[HSE06] Co2LaGeP (I4mm, no. 107): magnetic moment = 0.57 μB/atom
[r2SCAN] Zn3SSeTe (Cm, no. 8), sheared by +1.12% between the [001] and [010] axes: ΔE vs. the undeformed cell = 0.373 meV/atom, shearing stress (τ) = 0.456 GPa
[HSE06] HfSnO4 (Pmmm, no. 47), at the lattice parameters of SnGeO4: calculated E_g = 5.32 eV
[PET-MAD-S 1.6+D3(BJ) (machine-learned potential)] GaAlIn2S2Se2 (Pm, no. 6): shear modulus (VRH average) = 17.72 GPa, VRH-averaged elastic modulus E = 45.27 GPa, ω_max(Γ) of the simulation cell = 390.2 cm-1, mixing enthalpy with respect to Pm InGaSSe and Pm InAlSSe = 6.782 meV/atom, Poisson's ratio (Hill) = 0.277
[SCAN+rVV10] CoAuP (F-43m, no. 216): magnetic moment = 0.50 μB/atom
[HSE06] ZnK4Sb2 (R-3m, no. 166): ΔH_f = -0.50 eV atom⁻¹
[r2SCAN] Cd3MgSSe3 (R3m, no. 160), ε_biax = +1% in the (0001) plane (remark: without LO-TO splitting): highest-frequency Γ mode without LO–TO splitting = 303 cm-1
[r2SCAN] InGa3N2As2 (P3m1): calculated E_g = 0.00 eV
[LDA] Al4Pt (R-3m, no. 166): density of electronic states g(E) within roughly 0.2 eV on either side of the Fermi level = 0.387 states/eV per atom
[PET-MAD-S 1.6 (machine-learned potential)] Pt2Ge2TeS (P2_1, no. 4): shear modulus (VRH average) = 68.93 GPa, VRH-averaged elastic modulus E = 174.9 GPa, ω_max(Γ) of the simulation cell = 298.9 cm-1, mixing enthalpy with respect to P213 PtGeTe and P213 PtGeS = 53.84 meV/atom, Poisson's ratio (Hill) = 0.269, longitudinal wave velocity of the polycrystalline aggregate = 4.656 km/s
[r2SCAN] Ga5AlP4Sb2 (Pmm2), +0.75% biaxial strain in the (001) plane: ΔE vs. the undeformed cell = 0.991 meV/atom, average in-plane stress (σ_xx + σ_yy)/2 (tensile > 0) = 0.916 GPa
[r2SCAN] SnLiAs (R-3m, no. 166), ε_biax = -2% in the (10-10) plane: volume per atom = 21.7 Å³/atom
[vdW-DF-C09] ZnAu2La3 (P4/mmm, no. 123): calculated E_g = 0.00 eV
[AM05] MoNbGe2 (Imm2, no. 44): volume per atom = 16.6 Å³/atom
[HSE06] YScAg2 (Fm-3m) (remark: without LO-TO splitting): highest-frequency Γ mode without LO–TO splitting = 182 cm-1
[B1WC] Ba2SrS3 (P-3m1): calculated E_g = 3.15 eV
[r2SCAN] Mg5TiSn2 (C222), on the lattice of Mg5TiAl2: lowest ω_opt(Γ) (< 0 if imaginary) = 84.30 cm-1
[SevenNet-l3i5 (machine-learned potential)] SnGa2ZnSr (Imm2, no. 44) (remark: without LO-TO splitting): highest-frequency Γ mode without LO–TO splitting = 197 cm-1
[HSE06] AlGaIn2Sb2As2 (P1, no. 1): volumetric mass density = 5.232 g cm⁻³, avg. NN distance r_NN = 2.567 Å, a-axis lattice constant = 6.129 Å, b-axis lattice constant = 6.131 Å, c lattice constant = 7.433 Å, mean bond length at the As site for 4-fold coordination = 2.569 Å
[PBEsol] anatase-type tin dioxide: lowest ω_opt(Γ) (< 0 if imaginary) = 145.0 cm-1
[LDA] Pb2Cr (P6_422, no. 181) (remark: doubtful: it includes the strain energy of another functional's geometry): ΔH_f = 0.61 eV atom⁻¹
[DD-r²SCANH] ordered Cs0.25K0.75H (I4/mmm, no. 139), pressurized to 1.5 GPa: calculated min. direct gap = 5.120 eV
[HISS] WHf5 (P4/mmm, no. 123): calculated E_g = 0.00 eV
[PBEsol] Hf3ZrTi2N6 (P4/mmm): ΔH_f = -1.87 eV atom⁻¹
[HSE06] V3Ta2C2N3 (P-6m2, no. 187): ΔH_f = -0.79 eV atom⁻¹
[r2SCAN] HgPd3O6 (Cmmm, no. 65), at the lattice parameters of Pd3ZnO6 (remark: doubtful: the gap is so narrow that the bands may be crossed or inverted): calculated min. direct gap = 0.499 eV
[PBEsol] ordered Hf0.75Ti0.25Ir (Imm2, no. 44), ε_biax = -0.5% in the (100) plane: volume per atom = 16.3 Å³/atom
[PET-MAD-S 1.6 (machine-learned potential)] Pt3PdSi2 (C222) (remark: doubtful): ΔH_f = -0.75 eV atom⁻¹
[HSE03] Sr3InO (Pm-3m), -2% biaxial strain in the (001) plane (remark: without LO-TO splitting): highest-frequency Γ mode without LO–TO splitting = 243 cm-1
[HSE06] Ag4Pt2InAl (P-6m2) (remark: without LO-TO splitting): highest-frequency Γ mode without LO–TO splitting = 236 cm-1
[PET-OMat-S (machine-learned potential)] Mn3Ga2Al (Cmmm), +4.5% shear strain between [010] and [001] (remark: without LO-TO splitting): highest-frequency Γ mode without LO–TO splitting = 329 cm-1
[HSE06] Cu2SrO3 (Cmmm, no. 65), pressurized to 15 GPa: calculated E_g = 0.00 eV